PBEsol run on TaNb [P21/m], (100) surface, 5.6 Å film finished: density of electronic states g(E) within roughly 0.2 eV on either side of the Fermi level = 1.272 states/eV per atom
LDA run on MgSiO3 [C2/m] finished: CBM effective mass = 0.41 mₑ